At the HSE06 on r²SCAN geometries level, the anti-phase boundary on the (110) plane in indium monoarsenide (InAs) in F-43m (after in-plane rigid-body translation from the ideal structure, 3% tensile strain normal to the plane, including work against the constant stress, fault spacing 31 Å) (remark: not checked against measurements; the cell has little or no gap; a shift away from the gap comes only from the repetition; the bands overlap) shows a calculated band-gap shrinkage of 0.128 eV, a valence band maximum relative to that of the perfect crystal of 0.209 eV and a conduction band offset relative to the perfect crystal (positive upward) of 0.081 eV.
At the HSE06 ΔSCF on r²SCAN geometries level, an O atom (neighbours Zn at 1.96 Å (which has 4 O), In at 2.08 Å (5 O), In at 2.09 Å (6 O); 3.01 Å from the defect) at an O vacancy (charge 0; the missing O was bonded to 1 In and 2 Ga; nearest metals Ga at 1.6 Å, Ga at 1.6 Å, In at 2.7 Å, Ga at 3.2 Å and Zn at 3.3 Å) in a-InGaZnO (In:Ga:Zn = 2:1:2) (remark: not checked against measurements; a learned potential made the glass) shows an O 1s XPS binding energy shift vs. the mean over O atoms in the defect-free film of -0.50 eV.
According to r²SCAN on r²SCAN+rVV10 geometries, the reaction Si-N + H2O → Si-OH + H-N of one molecule with one Si-N bond in Si<sub>28</sub>B<sub>24</sub>N<sub>54</sub>C<sub>8</sub>H<sub>10</sub> model of amorphous SiBCN with 8 at.% hydrogen (for one 1.86 Å bond between the attacked Si (bound to 3 N, 1 C) and the leaving N (bound to 3 Si, at 107° and 119° to the bond), selected for a low-energy transition state) (remark: not checked against measurements; the glass is a bond-switching model; this glass's gap and easiest reactions may be those of defects) has an energy of the pre-reaction complex relative to the gas-phase molecule and the bare glass of -0.66 eV.
At the r²SCAN+rVV10 level, the etch step (*Si)SiH2F → *SiF + SiH2(g) (SiH2 leaving) on H-terminated Si(111) with one H per top-layer Si atom (in-plane supercell area: 1.15 nm2) (remark: this method missed its lab check on barriers; the products lie above the transition state; the saddle covers only part of the step) shows a kinetic barrier of 2.56 eV.
At the harmonic transition-state theory on r²SCAN+rVV10//rev-vdW-DF2 level, CNH* dissociation into NH* and C* on the Si-terminated Mo<sub>5</sub>Si<sub>3</sub>(110) surface (remark: the same calculation in rev-vdW-DF2 missed its lab check on barriers) shows a lg(k<sub>fwd</sub>/s⁻¹) at 200 °C of -1.9, a lg(k<sub>fwd</sub>/s⁻¹) at 300 °C of 0.7, a lg(k<sub>fwd</sub>/s⁻¹) at 400 °C of 2.4 and a log10 of the reverse rate constant in s⁻¹ at 300 °C, per site at unit coverages of -4.6.
According to HSE06 on r²SCAN geometries, an O atom (bonded to 1 In and 3 Zn; 2.66 Å from the defect) at an O vacancy holding one H (charge +1; as H on metal; the missing O was bonded to 1 In and 3 Zn; nearest metals In at 2.0 Å, Zn at 2.1 Å, Zn at 2.2 Å, Zn at 2.7 Å and Zn at 3.2 Å) in a-InGaZnO (In:Ga:Zn = 3:1:1) (remark: such values missed their lab check; a learned potential made the glass) has an oxygen-17 quadrupolar coupling C_Q of 1.89 MHz.
According to B2GP-PLYP-D3(BJ)//ωB97X-D3(BJ), gaseous OsCp (name: (cyclopentadienyl)osmium) (remark: not checked against measurements; a ground state's spin is unsure) has a vertical electron detachment energy of the anion of 0.75 eV.
According to ωB97X-D3(BJ), gaseous Te(OH)⁺ (triplet, cation of: hydroxotellurium) has a Te–O distance of 1.867 Å.